Computed values

| Crystal | System | Theory | Remark | Result |
|---|---|---|---|---|
| β-Si3N4(0001) with OH and NH coverages of 6.0 and 6.0 nm⁻² | one impact of a neutral 25 eV Ar atom, normally incident, aim offset 0.1 Å from the highest Si atom, line passing O (1.2 Å above the top) at 0.96 Å and H (1.1 Å above the top) at 1.84 Å, slab 0 K, depth origin at the host's highest atom, increasing downward, negative above | r²SCAN molecular dynamics | the total energy wasn't well conserved; one trajectory, not a mean | kinetic energy of the projectile (at 38.8 fs) 2.86 eV; kinetic energy of the projectile (at 61.3 fs) 1.80 eV; kinetic energy of the projectile (at 79.3 fs) 3.14 eV; kinetic energy of the projectile (at 94.2 fs) 4.09 eV; kinetic energy of the projectile (at 107.4 fs) 4.55 eV; kinetic energy of the projectile (at 120.9 fs) 4.63 eV |
| Si(100)-(2×1):Br with one Br per dimer Si atom | one impact of a neutral 50 eV Ar atom, incident along the surface normal, aim point 0.1 Å from the topmost Si, trajectory 0.77 Å from Br (2.1 Å above the top) and 0.10 Å from a top Si, T = 0 K, depth measured down from the topmost host atom (negative above) | r²SCAN molecular dynamics | one trajectory, not a mean | kinetic energy of the projectile (at 24.8 fs) 17.90 eV; kinetic energy of the projectile (at 31.5 fs) 19.41 eV; kinetic energy of the projectile (at 56.5 fs) 4.94 eV; kinetic energy of the projectile (at 83.8 fs) 4.25 eV; kinetic energy of the projectile (at 118.8 fs) 3.37 eV; kinetic energy of the projectile (at 148.8 fs) 3.71 eV |
| uncovered amorphous Al2O3 surface | one impact of a neutral 35 eV Ar atom, at normal incidence, aiming point 0.1 Å from the highest-lying atom (O), impact line 0.10 Å from top O and 1.49 Å from Al 0.5 Å deeper than the top, slab temperature 0 K, depths taken below the host's highest atom, negative above it | r²SCAN molecular dynamics | the total energy wasn't well conserved; one trajectory, not a mean; a learned potential made the glass | kinetic energy of the projectile (at 43.5 fs) 1.39 eV; kinetic energy of the projectile (at 74.4 fs) 0.53 eV; kinetic energy of the projectile (at 156.5 fs) 0.44 eV; kinetic energy of the projectile (at 224.1 fs) 0.83 eV; kinetic energy of the projectile (at 256.2 fs) 0.83 eV; kinetic energy of the projectile (at 321.8 fs) 0.76 eV |
| bare Mo(110) | one impact of a neutral 50 eV Ar atom, incident along the normal, aimed at a point 0.1 Å from the highest Mo atom, on a line that passes 0.10 Å from Mo at the top and 1.47 Å from Mo 2.1 Å below the top, slab at 0 K, depths below the host's highest atom, negative above it | r²SCAN molecular dynamics | one trajectory, not a mean | kinetic energy of the projectile (at 0.8 fs) 50.03 eV; kinetic energy of the projectile (at 5 fs) 50.03 eV; kinetic energy of the projectile (at 9.2 fs) 49.92 eV; kinetic energy of the projectile (at 13.4 fs) 48.78 eV; kinetic energy of the projectile (at 17.8 fs) 35.55 eV; kinetic energy of the projectile (at 21.9 fs) 1.93 eV |
| pristine tungsten (110) surface | one impact of a neutral 75 eV Ar atom, arriving at 90° to the surface plane, directed at a point 0.1 Å from the highest tungsten atom, line of approach 0.10 Å from top W and 1.48 Å from W 2.1 Å down from the top, target at 0 K, depths beneath the host's outermost atom, negative toward the vacuum | r²SCAN molecular dynamics | one trajectory, not a mean | kinetic energy of the projectile (at 0.7 fs) 75.02 eV; kinetic energy of the projectile (at 4.1 fs) 75.00 eV; kinetic energy of the projectile (at 7.5 fs) 74.88 eV; kinetic energy of the projectile (at 10.9 fs) 74.00 eV; kinetic energy of the projectile (at 14.4 fs) 63.41 eV; kinetic energy of the projectile (at 18.5 fs) 3.38 eV |
| bare monoclinic ZrO2(-111) | one impact of a neutral 25 eV Ar atom, incident along the normal, on a line that passes 0.79 Å from O 1.2 Å below the top and 1.61 Å from Zr 1.2 Å below the top, slab at 0 K, depths below the host's highest atom, negative above it | r²SCAN molecular dynamics | one trajectory, not a mean | kinetic energy of the projectile (at 34.8 fs) 4.24 eV; kinetic energy of the projectile (at 51.6 fs) 1.87 eV; kinetic energy of the projectile (at 115.3 fs) 1.93 eV; kinetic energy of the projectile (at 152.6 fs) 2.50 eV; kinetic energy of the projectile (at 188.5 fs) 2.50 eV; kinetic energy of the projectile (at 225.1 fs) 2.46 eV |